First-principles data

A (111)-oriented film of titanium hydride (TiH₂) (film thickness ~8 Å) was studied in optB86b-vdW, where its density of states within about 0.2 eV of the Fermi level equals 0.761 states/eV per atom. The (001) face of body-centered tetragonal indium (d_slab = 13.6 Å) was studied in GGA-PBEsol, where its density of states within about 0.2 eV of the Fermi level equals 0.435 states/eV per atom. Within GGA-PBEsol, the (010) face of AgAu₃ (space group C2/m) (d_slab = 5.7 Å) is found to have a density of states within about 0.2 eV of the Fermi level of 0.362 states/eV per atom. Within rev-vdW-DF2, a two-dimensional crystal of Ni₂SbTe₂ (space group P6₃/mmc) (2-layer slab) is found to have a density of states within about 0.2 eV of the Fermi level of 0.524 states/eV per atom. A two-dimensional crystal of nickel phosphorus trisulfide (NiPS₃) (space group C2/m) (1-layer slab) was studied in DFT-LDA (remark: not the ground state; doubtful), where its density of states within about 0.2 eV of the Fermi level equals 0.551 states/eV per atom and its spin polarisation near the Fermi level equals 2.20 %. CaV2As2 (space group P-3m1) was studied in GGA-PBE, where its density of states within about 0.2 eV of the Fermi level equals 0.481 states/eV per atom, its shear modulus (Hill average) equals 35.39 GPa, its Young's modulus (Hill average) equals 93.13 GPa, its elastic constant C11 equals 136.6 GPa, its elastic constant C12 equals 77.66 GPa and its elastic constant C13 equals 46.32 GPa. Within GGA-PBEsol, a (100)-oriented film of In₄Ba (approximately 7 Å thick, with Mg on the outermost In sites) (remark: doubtful) is found to have a density of states within about 0.2 eV of the Fermi level of 0.789 states/eV per atom. Within GGA-PBE, a (001)-oriented film of tellurium (Te) (approximately 10 Å thick, with Se on the outermost Te sites) (remark: doubtful) is found to have a density of states within about 0.2 eV of the Fermi level of 0.725 states/eV per atom. The (110) face of AuNiMn₂ (space group P4/mmm) (d_slab = 8.3 Å) was studied in DFT-LDA, where its density of states within about 0.2 eV of the Fermi level equals 0.601 states/eV per atom and its largest spin moment on one atom equals 3.869 μB. Within r2SCAN meta-GGA, the (11-20) surface of Co2Pd (space group P-3m1) (6.6 Å film) is found to have a density of states within about 0.2 eV of the Fermi level of 0.825 states/eV per atom, a spin polarisation near the Fermi level of -67.04 % and a largest spin moment on one atom of 2.119 μB. Within RPBE, rutile vanadium dioxide (space group P4₂/mnm) is found to have a density of states within about 0.2 eV of the Fermi level of 0.469 states/eV per atom, a spin polarisation near the Fermi level of 98.56 % and a largest spin moment on one atom of 1.032 μB. Within DFT-LDA, the (010) face of VCrP₂ (space group Imm2) (d_slab = 4.7 Å) (remark: doubtful) is found to have a density of states within about 0.2 eV of the Fermi level of 1.275 states/eV per atom. The (11-20) surface of W2CSi (space group P-6m2) (5.9 Å film) was studied in r2SCAN meta-GGA, where its density of states within about 0.2 eV of the Fermi level equals 0.455 states/eV per atom. The (10-10) face of breithauptite (nickel antimonide) (d_slab = 10.3 Å) was studied in GGA-PBE, where its density of states within about 0.2 eV of the Fermi level equals 0.691 states/eV per atom. The (100) face of AlIn₆ (space group C2/m) (d_slab = 5.8 Å) was studied in PW91, where its density of states within about 0.2 eV of the Fermi level equals 0.527 states/eV per atom. Within r2SCAN meta-GGA, Cu₂SrSb₂ (space group P4/nmm) is found to have a density of states within about 0.2 eV of the Fermi level of 0.307 states/eV per atom.